RPBE + transition-state theory with r2SCAN vibrations predicts that interstitial Si in Ti5Si3 in P63/mcm (remark: the same calculation in r2SCAN missed its lab check on diffusion in compounds; a lower path may exist; uses lower magnetic states in which it wasn't relaxed) has a log10 of the defect's own diffusion coefficient in cm²/s at 300 °C (in the basal plane) of -36.7. r2SCAN+rVV10 predicts that one He atom in non-crystalline Nb2O5 (at rest in the lowest-energy site of one cell, centered 2.78 Å from the nearest atom of the pristine glass, shortest contact He–O 2.81 Å) (remark: a learned potential made the glass) has a Bader charge of He of -0.01 e, a largest displacement of an atom of the glass of 0.03 Å and a strain energy of the glass of 0.00 eV. rev-vdW-DF2 predicts that the reaction SiN(C(CH3)(NCH3))(CH3)* → Me-amd* + Si* on Sc/Si-terminated ScSi(010) (axes c < a < b) (Me-amd: N,N'-dimethylacetamidinate) (remark: not checked against measurements; the program warned about an electronic state) has a reaction energy (each species adsorbed separately) of -1.08 eV. LAK on r2SCAN geometries predicts that an O atom (bonded to 1 In, 1 Ga and 1 Zn; 3.09 Å from the defect) at an O vacancy (charge +2; the missing O was bonded to 1 In and 2 Zn; nearest metals In at 2.3 Å, Zn at 2.5 Å, Zn at 2.8 Å, Ga at 3.2 Å and Ga at 3.4 Å) in low-density non-crystalline InGaZnO4 (mass density 4.75 g/cm³) (remark: such values missed their lab check; a learned potential made the glass) has a quadrupole coupling C_Q of ¹⁷O of 3.32 MHz. ωB97M-V/SMD//B3LYP-D4 with no outer waters gives [Ru(C5H8NO4)(OH)(H2O)3]⁺ in aqueous solution (octahedral, doublet, ligand bound by 1 amine N and 1 carboxyl O, protonated at carboxyl O; ligand, in any protonation state: L-glutamate) an intrinsic atomic orbital charge on Ru of 1.29 e, an intrinsic atomic orbital charge on the L-glutamate ligand of -0.26 e, a mean intrinsic atomic orbital charge per water ligand of 0.15 e, an intrinsic atomic orbital charge on the hydroxide ligand of -0.49 e, an intrinsic atomic orbital charge on the most positive H of 0.446 e and a spin population on Ru of 0.87. HSE06 on r2SCAN geometries predicts that a Ga atom (bonded to 5 O; to 4 O without the defect; 2.47 Å from the defect) at interstitial H (charge -1; as a hydroxyl; nearest metals Ga at 2.4 Å, Ga at 2.5 Å, In at 2.6 Å, Ga at 2.7 Å and In at 2.9 Å) in amorphous 1:4:1 indium-gallium-zinc oxide (remark: such values missed their lab check; a learned potential made the glass; metals trap two of the electrons, and in HSE06 such forms are almost never as stable as charge +1; includes a lasting rearrangement of the glass) has a quadrupole coupling C_Q of ⁷¹Ga of -27.2 MHz. PBE0-D3(BJ) on r2SCAN+rVV10 geometries predicts that the reaction Si-C + H2O → Si-OH + H-C of one molecule with one Si-C bond in amorphous SiBCN with 8% H (modelled as Si28B24N54C8H10) (at one 1.81 Å bond picked as typical, with the attacked Si bonded to 2 N and 2 C, and the leaving C to 2 B and 2 Si at angles of 81°, 104° and 132° to the bond) (remark: the same calculation in r2SCAN+rVV10 missed its lab check on reaction energies; the glass is a bond-switching model; other bonds change too; this glass's gap and easiest reactions may be those of defects; the attacked bond doesn't fully break) has a reaction energy (from the free gas and the empty glass, negative if favourable) of 2.08 eV. PW6B95-D3(BJ)//ωB97X-D3(BJ) gives the gas-phase reaction Si(CH3)3(OCH3) + Si(OH)(OSiH3)3 → Si(OH)(CH3)3 + Si(OCH3)(OSiH3)3 (second reactant: a molecular model of a lone silanol; surface modeled: silica) (remark: not checked against measurements) a reaction enthalpy at 298 K of -1.2 kJ/mol. HSE06//r2SCAN+rVV10 gives amorphous Al2O3 with 2.7 HCl nm⁻² adsorbed on the clean surface (A = 1.11 nm² per surface cell) (remark: a rebuilt layer, which a real surface needn't reach; one patch of a glass that a learned potential made) a highest occupied level of the slab's upper half (relative to vacuum) of -8.39 eV and a lowest unoccupied level of the slab's upper half (relative to vacuum) of -2.78 eV. CCSD(T)//ωB97X-D3(BJ) gives the gas-phase dissociative electron attachment e⁻ + Ta(O)Me → TaMe + O⁻ (remark: not checked against measurements) a thermochemical threshold energy at 0 K of 6.63 eV. RPBE predicts that HCN on the bare copper (111) surface (associative (non-dissociative) adsorption at 1.14 nm⁻²) (remark: the same calculation in r2SCAN+rVV10 missed its lab check) has an adsorption energy (negative if bound) of 0.29 eV. B2GP-PLYP-D3(BJ)//ωB97X-D3(BJ) predicts that the gas-phase dissociation GeMe2(OH)2 → GeMe2(OH) + OH (remark: not checked against measurements) has a bond dissociation energy at 0 K of 4.61 eV. ωB97M-V/SMD//B3LYP-D4 gives the aqueous cleavage of the Si-N bond of Si(NHSiH3)2F-NHSiH3 (a cluster model of silicon nitride) by water (helped by NH3) (3 further explicit waters, etchant at 1 mol/L, associative path) (remark: this method missed its lab check; a lower path may exist; ωB97M-V's Si-N barriers are far below those from measured etch rates) a Gibbs energy barrier at 25 °C (largest rise from the reactants or any minimum reached first) of 48.9 kJ/mol, a log10 of the Eyring rate per bond in s⁻¹ (25 °C, 1 mol/L of etchant) of 4.2 and a log10 of the second-order Eyring rate constant per bond in L mol⁻¹ s⁻¹ (25 °C, dilute limit) of 4.2. HSE06 gives interstitial Hf in zinc-blende SiGe in F-43m (an ordered alloy, in the lowest form on its migration path) (remark: not checked against measurements) a relaxation volume (charge +1, Fermi level at the valence band top) of 16.7 Å³ and a relaxation volume (charge +1, Fermi level at the conduction band bottom) of 13.9 Å³. PBE0-D3(BJ)//ωB97X-D3(BJ) predicts that the gas-phase dissociative electron attachment e⁻ + SnMe3Et → SnMe2Et + CH3⁻ (remark: not checked against measurements) has a thermochemical threshold energy at 0 K of 2.96 eV. PBEsol gives Si at the Ru(0001)/bcc Ta(110) coincidence interface (solute coverage 1 atom per 0.76 nm², 6:5 coincidence cell, 19.5° rotation, Ta strained 0.2% and -1.8%) (remark: not checked against measurements; an idealized interface, with no sites tried inside the Ta) a segregation energy from a substitutional site in bulk Ru (negative if bound) (most stable site) of -0.47 eV. r2SCAN+rVV10 predicts that the reaction Si-O + H2O → Si-OH + H-O of one molecule with one Si-O bond in amorphous SiO2 with one OH group to six Si (modelled as Si36O75H6) (lowest found in a search over such bonds) (remark: this method missed its lab check on reaction energies; the glass is a bond-switching model) has a reaction energy (from the free gas and the empty glass, negative if favourable) of -0.86 eV. r2SCAN predicts that phosphorus incorporated on the silicon sublattice paired with a missing oxygen atom in alpha-quartz silicon dioxide in P3221, trigonal (M_tot = 0 μ_B at q = +3, M_tot = 1 μ_B at q = +2, metastable state at q = +3) (remark: the pair isn't bound at some charges; an unsure charge correction; one charge would lose its carrier to a band; such values missed their lab check) has an effective phonon energy (charge +3, along the +3/+2 configuration coordinate) of 32 meV, a relaxation energy (charge +2, from the geometry of charge +3) of 3.17 eV, a Huang Rhys factor (charge +2, from the geometry of charge +3) of 64 and an effective phonon energy (charge +2, along the +3/+2 configuration coordinate) of 46 meV. LAK on r2SCAN geometries gives an H atom (of a hydroxyl; nearest O at 0.990 and 1.69 Å; its O has Ga at 1.97 Å (which has 5 O), Ga at 1.99 Å (5 O), Zn at 2.37 Å (5 O)) at interstitial H (charge +1; as a hydroxyl; nearest metals Ga at 2.3 Å, Ga at 2.5 Å, Ga at 2.5 Å, In at 2.6 Å and Zn at 3.0 Å) in amorphous 2:2:1 indium-gallium-zinc oxide (remark: such values missed their lab check, which had only other elements; a learned potential made the glass) a quadrupole coupling C_Q of ²H of 0.210 MHz and a field-gradient asymmetry η of 0.04. PBEsol predicts that the band of the skeletal bend at C bonded to As and three C (mixed with the bend of AsH bonded to Al and C; bend of AsH bonded to three Al; the 2nd highest in wavenumber of 3 such; one mode per cell) at the reacting site after the step AsH2C(CH3)3(g) → AsHC(CH3)3* + H* (at two bonded surface atoms (bare Al and bare As)) on clean AlAs(110) (1.4 nm² cell) (remark: the product may have lower forms) has a harmonic wavenumber of 503 cm-1. r2SCAN+rVV10 gives GaN (wurtzite), Sr content 8.33% and Zr content 8.33% of cation sites (fully relaxed Ga40Sr4Zr4N48 supercell, one special quasi-random structure) a mean Bader charge of Ga of 1.64 e, a mean Bader charge of Sr of 1.45 e, a mean Bader charge of Zr of 2.31 e and a mean Bader charge of N of -1.68 e. r2SCAN on r2SCAN+rVV10 geometries gives a surface Si atom (bonded to 3 Si, and to Cl of the adsorbate; 0.5 Å below the adsorbate-free surface's top heavy atom) beside intact adsorbed SiMe3Cl on bare Si(100), with buckled dimers (p(2×2)) (coverage 0.85 per nm²) (remark: at best metastable, as a reacted form is lower) a Bader charge of Si (ground state) of -0.06 e and a Bader charge of Si (with the core hole, counting its charge) of -0.80 e. ωB97X-D3(BJ) gives gaseous SiEt(OMe)⁺ (doublet, cation of: ethyl(methoxo)silicon) a zero-point energy of 2.944 eV. PBE0-D3(BJ) predicts that the gas-phase reaction SiH2Cl2 + HF → SiH2FCl + HCl has a reaction enthalpy at 298 K of -35.9 kJ/mol and a reaction entropy at 298 K and 1 bar of 7 J/(mol K). ωB97M-V//r2SCAN+rVV10 predicts that the reaction Al(acac)* + F* + Hacac(g) → Al(acac)2* + HF(g) at a top Al atom (originally bonded to 4 F and 2 O) on amorphous AlOF (in a rebuilt form of the surface, 1.39 nm² cell) (remark: not checked against measurements; a state may be metastable; one site of one small amorphous model) has a reaction energy of the ligand's uptake of 0.27 eV. RPBE on r2SCAN geometries gives a neutral missing nickel atom in nickel monosilicide in Pnma, orthorhombic (remark: not checked against measurements) a formation energy (against bulk Ni) of 1.89 eV. r2SCAN-D4//ωB97X-D3(BJ) predicts that the gas-phase ligand exchange TiBr4 + SiH(CH3)3 → TiHBr3 + SiBr(CH3)3 (remark: not checked against measurements) has a reaction enthalpy at 298 K of 76.8 kJ/mol. HSE06 on r2SCAN geometries gives an O atom (bonded to 4 Zn; 2.74 Å from the defect) at an O vacancy holding one H (charge -1; as H on metal; the missing O was bonded to 4 Zn; nearest metals Zn at 1.1 Å, Zn at 1.6 Å, Zn at 2.2 Å, Zn at 3.2 Å and Zn at 3.3 Å) in amorphous 1:1:4 indium-gallium-zinc oxide (remark: such values missed their lab check; a learned potential made the glass; metals trap two of the electrons, and in HSE06 such forms are almost never as stable as charge +1; includes a lasting rearrangement of the glass) a quadrupole coupling C_Q of ¹⁷O of 3.43 MHz. ωB97M-V//ωB97X-D3(BJ) gives the gas-phase ion-pair formation e⁻ + SiMe3(iBu) → SiMe3⁻ + iBu⁺ (rearranged) + e⁻ (remark: not checked against measurements) a thermochemical threshold energy at 0 K of 9.30 eV. scalar-relativistic Hartree-Fock predicts that a neutral Pd atom interacting with a neutral Ag atom in vacuum (lowest-energy electronic solution found, head-on encounter, energy as ECM) (remark: not checked against measurements) has a distance of closest approach (at 1000 eV) of 0.702 Å and a distance of closest approach (at 3000 eV) of 0.506 Å. r2SCAN+rVV10 gives one NH3 molecule in hydrogenated amorphous silicon carbide (a-SiC:H, 42 at.% H, Si40C44H60 cell) (most stable site in a single supercell, center 2.28 Å from the nearest unperturbed host atom, shortest guest–host distance d(H–H) = 1.97 Å, static) (remark: the glass is a bond-switching model) a Bader charge of the molecule of -0.01 e, a longest bond length in the molecule of 1.024 Å, a largest displacement of an atom of the glass of 0.15 Å and a strain energy of the glass of 0.06 eV. r2SCAN+rVV10//rev-vdW-DF2 predicts that the surface reaction Al(CH3)2(ads) + WO2Cl2(ads) → Al(CH3)2Cl(ads) + WO2Cl(ads) on W(110) (remark: this method puts whole depositions too far uphill; a pose with a barely broken bond is lower) has a reaction energy (each species adsorbed separately) of -0.37 eV.